DFT results

With RPBE//r2SCAN+rVV10, we obtain for the reaction Be (adatom) + Al (top layer) → Be (top layer) + Al (adatom) (incorporation of an adatom) on clean (110) surface of AlAs (1.36 nm² supercell) (remark: not checked against measurements) an incorporation reaction energy, < 0 if favourable of -0.94 eV.
With RPBE, we obtain for the chlorine-nitrogen pair (Cl$_\text{S}$–N$_\text{S}$) in 2H-MoS$_{2}$ (2H polytype, at the measured lattice, charge 0, C3v symmetry, local vibrational mode: the 2nd highest of 3) a vibrational frequency in the harmonic approximation of 547 cm^-1.
Calculations on cleavage of Hf–O in Hf(OH)$_{3}$–OAl(OH)$_{2}$(H$_{2}$O) by HF$_{2}$⁻ (aq.), doped or mixed HfO$_{2}$ cluster model (explicit solvation by 3 further H2O, 1 mol dm⁻³ etchant, mechanism in which the metal first coordinates the new ligand) with ωB97M-V/SMD//B3LYP-D4 (remark: this method missed its lab check; the metal has fewer neighbors than in many solids, so may react far more easily than its film; the metal may hold too few waters; ωB97M-V's barriers on metals are below measured ones; forms with a further bridge, which can be much lower, were left out) yield an activation free energy at 25 °C (largest rise from the reactants or any earlier minimum) of 40.8 kJ mol⁻¹ and a base-10 logarithm of the per-bond Eyring rate in s⁻¹ at 25 °C and an etchant concentration of 1 mol L⁻¹ of 5.6.
With TASK on r2SCAN geometries, we obtain for In-site-doped InP (F-43m) with 6.1×10²⁰ Ga atoms per cm³ (3.12% of that sublattice) (regular array of uncharged dopant atoms, r2SCAN+rVV10-optimized cell of the undoped host, spin-orbit effects omitted) (remark: not checked against measurements) a valence-band shift ΔE$_{v}$ relative to the undoped crystal, aligned at the host cores of -0.007 eV, a Bloch character retained by the valence band edge of 99 %, a Ga-projected weight of the valence-band edge of 0.5 %, a ΔE$_{C}$ on doping (host-core aligned) of -0.038 eV, an unfolded weight at the conduction band edge E$_{c}$ of 98 % and a Ga contribution to the conduction band minimum of 2.8 %.
With LC-ωPBE-D3(BJ)/SMD//B3LYP-D4, we obtain for HF$_{2}$⁻-mediated Si–O bond breaking with NH$_{4}$⁺ participation in the SiO$_{2}$ model compound Si(OSiH$_{3}$)(OH)F-OSiH$_{3}$ in water (associative reaction path, 1 M etchant as a preformed complex, 3 added explicit waters) (remark: this method missed its lab check; in ωB97M-V/SMD it lies below a neighboring minimum, so is no barrier from that side; the vibrations don't confirm a saddle) a ΔG of TS2 vs. separated reactants (H transfer, 25 °C) of 33.2 kJ mol⁻¹.
Calculations on wurtzite-structure ZnO containing 16.7 at.% lithium and 16.7 at.% gallium relative to total cations (zero stress, one Zn$_{32}$Li$_{8}$Ga$_{8}$O$_{48}$ special quasirandom structure (SQS)) with HSE06 (remark: this method missed its lab check) yield a calculated E$_{g}$ (counting any defect levels) of 2.3 eV.
Calculations on Ga on Hf's site near the interface of amorphous HfO2 on amorphous InGaZnO4 (1.7 Å into the amorphous HfO2 from interface 2, at a site bonded to 6 O) with TASK (remark: one site in one model; a metastable level in HSE06; the same calculation in HSE06 missed its lab check) yield an ε(0/-1) − E$_{VBM}$, a-InGaZnO$_{4}$ of 0.72 eV.
With transition-state theory on rev-vdW-DF2 with r2SCAN+rVV10's prefactor, we obtain for a single Al adatom on bare CoSi2(111), ending in a Si-Co-Si trilayer (remark: the same calculation in r2SCAN+rVV10 missed its lab check on barriers) a hopping rate per path in the easiest direction at 25 °C of 0.23 s⁻¹, a hopping rate per path in the easiest direction at 100 °C of 130 s⁻¹, a hopping rate per path in the easiest direction at 250 °C of 170000 s⁻¹ and a hopping rate per path in the easiest direction at 400 °C of 9.4e+06 s⁻¹.
Calculations on a Ga atom (bonded to 4 O at 1.79 to 1.88 Å) (the higher in coupling of 2 such) in amorphous Ga-Zn oxide (Ga:Zn = 1:5) (defect-free, quenched sample 5) with LAK on r2SCAN geometries (remark: such values missed their lab check; a learned potential made the glass) yield a quadrupole interaction constant C_Q of the ⁷¹Ga nucleus of 16.3 MHz.
With r2SCAN ΔSCF, we obtain for a vacancy of O next to interstitial H in cubic Sc2O3 (space group Ia-3) (charge +1, atom: Sc with 5 O at 2.04 to 2.14 Å and 1 H at 2.17 Å, 2.2 Å from the defect) (remark: such values missed their lab check, which had only other elements; the H fills the vacancy) a scandium 2p core-electron binding energy minus its value at the same site in the defect-free lattice of 0.26 eV, a Sc 2p core-level binding energy shift relative to the average over Sc sites in the perfect crystal of 0.24 eV, an initial-state Sc 2p binding-energy shift with respect to the corresponding site in the pristine crystal of 0.35 eV and a ΔE$_{B}$(Sc 2p) due to final-state effects (vs. the same site in the pristine host) of -0.09 eV.
With PBEsol ΔSCF on r2SCAN geometries, we obtain for the carbon-tantalum pair (C$_\text{O}$–Ta$_\text{Hf}$) in monoclinic HfO$_{2}$ (space group P2$_{1}$/c) (charge +3, on the O site with 3 Hf at 2.04 to 2.14 Å, atom: O with 1 C at 1.52 Å, 1 Ta at 2.11 Å and 2 Hf at 2.33 to 2.51 Å, 1.5 Å from the defect) (remark: such values missed their lab check) an oxygen 1s core-electron binding energy minus its value at the same site in the defect-free lattice of 2.22 eV and an O 1s core-level binding energy shift relative to the average over O sites in the perfect crystal of 1.98 eV.
Calculations on Ti(CH$_{3}$)Cl$_{3}$* on Al$_{3}$Ti(110) (Al-terminated) with 17.1 H per nm² pre-adsorbed (surface cell area 1.4 nm²) with RPBE//rev-vdW-DF2 (remark: the same calculation in rev-vdW-DF2 missed its lab check on clean surfaces; the search may have missed a lower arrangement of the layer) yield an energy of adsorption (negative = exothermic) of -0.10 eV.
With r2SCAN+rVV10 on rev-vdW-DF2 geometries, we obtain for an ordered monolayer of the thiol C10H5F17S (R-SH → RS* + H*, R = 1H,1H,2H,2H-perfluorodecyl, H* on a surface anion) on bare m-ZrO$_{2}$(001) surface (2.48 molecules/nm², 2 per cell) (remark: not checked against measurements; the surface may rebuild to a lower form; includes a rearrangement of the surface) a SAM formation energy per molecule vs the unfunctionalized surface and gas-phase precursor (negative if exothermic) of -2.62 eV.
With HSE06 band edges on the r2SCAN+rVV10 line-up, we obtain for (111)-oriented polar orthorhombic HfO$_{2}$ (space group Pca2_1) between short-circuited (0001)-oriented ruthenium electrodes (6 cation planes thick, hcp Ru strained to fit the film, abrupt single-domain model, polarization counted from cubic fluorite, with 1/2 H added for each outermost cation at its top interface, polarized away from the top interface) (remark: this method missed its lab check) an electron injection barrier at the electrode from which the polarization points away of 2.69 eV, a φ$_{Bn}$ at the interface where P points from the film into the electrode of 2.76 eV, a hole injection barrier at the electrode from which the polarization points away of 3.42 eV and a Φ$_{p}$ (P pointing toward the interface) of 3.35 eV.
With r2SCAN molecular dynamics, we obtain for the recoil ejection of S from the surface of molybdenum (100) (clean starting surface, added sulfur coverage 15.2 nm⁻²) (outermost surface S, 3-fold coordinated to Mo, one run after a 6.365 eV kick straight out along the normal, lateral cell area 0.79 nm², 0 K) a ΔE$_{pot}$ at 8.87 fs of 1.37 eV, a ΔE$_{pot}$ at 19.84 fs of 3.44 eV, a ΔE$_{pot}$ at 35.14 fs of 4.87 eV, a ΔE$_{pot}$ at 56.75 fs of 5.43 eV and a ΔE$_{pot}$ at 82.22 fs of 5.72 eV.
Calculations on the reactant complex of the gas-phase ligand exchange Mo(CH2CHCH2)Cp(CO)2 + Al(CH3)3 → Mo(CH3)Cp(CO)2 + Al(CH2CHCH2)(CH3)2 (in the singlet electronic state) with PW6B95-D3(BJ)//ωB97X-D3(BJ) (remark: not checked against measurements) yield an enthalpy change from the free reactants at 298 K of -26.9 kJ mol⁻¹.
With harmonic transition-state theory on r2SCAN+rVV10//rev-vdW-DF2, we obtain for Si$_{2}$H$_{6}$* dissociation into SiH$_{3}$SiH$_{2}$* and H* on Si-terminated NbSi$_{2}$(10$\bar{1}$2) with 16.3 preadsorbed F atoms per nm² (surface cell area 1.53 nm²) (remark: the same calculation in rev-vdW-DF2 missed its lab check on clean surfaces' barriers; the surface itself rearranges; it may split as it lands; the layer has a lower arrangement that the search missed; the layer rearranges into a higher form than its reference, and a lower one may exist; may include a further rebuilding of the surface) a log10(k$_{f}$/s⁻¹) at 200 °C of -5.8, a log10(k$_{f}$/s⁻¹) at 300 °C of -2.8 and a log10(k$_{f}$/s⁻¹) at 400 °C of -0.6.
With r2SCAN ΔSCF, we obtain for the O atom (of those within 4 Å) whose 1s level changes most at an O vacancy (charge +2) in amorphous 3:2:1 indium-gallium-zinc oxide (remark: not checked against measurements; a learned potential made the glass; without the cell's charged background, about 0.2 eV higher per unit of positive charge; some sites aren't minima in HSE06; some sites include a lasting rearrangement of the glass) a relative O 1s binding energy (O mean in the defect-free film set to zero), mean across the 4 sites with 3 In + 1 Ga coordination of 0.37 eV, an O 1s ⟨ΔE$_{b}$⟩ over the 3 sites with bonds to 4 In (zero at the mean O binding energy of the film without defects) of 0.09 eV, a relative O 1s binding energy (O mean in the defect-free film set to zero), mean across the 3 sites with 1 In + 2 Ga coordination of 0.76 eV, an avg. ΔBE(O 1s) (5 sites bonded to 1 In + 1 Ga + 1 Zn, vs. mean O BE of the defect-free film) of 0.29 eV and an avg. ΔBE(O 1s) (3 sites bonded to 1 In + 1 Ga + 2 Zn, vs. mean O BE of the defect-free film) of 0.60 eV.
Calculations on bond scission SiH$_{3}$CH$_{3}$* → CH$_{3}$* + SiH$_{3}$* on Si-terminated MnP-structure RhSi(011) (b < a < c) bearing 12.6 Si per nm² (surface cell area 1.58 nm²) with r2SCAN+rVV10//rev-vdW-DF2 (remark: not checked against measurements; the search may have missed a lower arrangement of the layer) yield a reaction energy E$_{rxn}$, non-interacting separate adsorbates of -0.98 eV.
Calculations on a single titanium adatom at an A-type step, with its square microfacet, on Ir(111) with PBEsol (remark: the same calculation in r2SCAN+rVV10 missed its lab check on metal adatoms) yield an adatom adsorption energy at the lower step edge, referenced to the isolated atom (negative if bound) of -8.457 eV.
Calculations on Sn-doped polar orthorhombic Hf$_{0.5}$Zr$_{0.5}$O$_{2}$ (Pca2₁) with Sn on 6.25% of cation sites ((001) layer under equibiaxial strain of 0%, one Hf$_{15}$Zr$_{15}$Sn$_{2}$O$_{64}$ special quasi-random cell, domain-wall-free polarization reversal through the tetragonal phase) with LDA (remark: the same calculation in r2SCAN+rVV10 missed its lab check; real films switch at far lower fields) yield an intrinsic switching field from the maximum slope of the energy path, forward of 12.9 MV/cm and a homogeneous-switching coercive field from the path's steepest slope, backward of 14.8 MV/cm.
With HSE06 ΔSCF on r2SCAN+rVV10 geometries, we obtain for a C atom (bonded to 3 H and Si; C-Si 1.87 Å) of intact adsorbed SiMe2(NMe2)2 on amorphous Al2O3 with 7.2 F per nm² (coverage 0.90 per nm²) (remark: not checked against measurements; one small patch, and a learned potential made the glass; the surface is metastable, as it has a lower form) a C 1s binding energy shift relative to C bonded to 3 H and one Si in gas-phase SiMe2(NMe2)2 of 2.19 eV.
Calculations on an O atom (bonded to 3 In; to 4 In without the defect; 3.93 Å from the defect) at interstitial H (charge -1; as H on metal; nearest metals In at 1.9 Å, In at 2.0 Å, In at 2.6 Å, In at 3.2 Å and In at 3.5 Å) in amorphous In-Zn-O with In:Zn = 1:1 with r²SCAN (remark: such values missed their lab check; a learned potential made the glass; usually not the lowest form at this charge) yield a NQCC C_Q for ¹⁷O of 3.23 MHz and a η (EFG) of 0.71.
With optB88-vdW on rev-vdW-DF2 geometries, we obtain for an ordered monolayer of the phosphonic acid C12H11O3P (R-PO(OH)2 → RPO3H* + ½ H2, R = biphenyl-4-yl) on bare Au(111) (3.92 molecules per nm², 2 per cell) (remark: this kind of calculation missed its lab check; such changes were mostly too negative; noisy by about 0.05 eV; without the herringbone reconstruction) a work function shift ΔΦ on coating of -0.87 eV.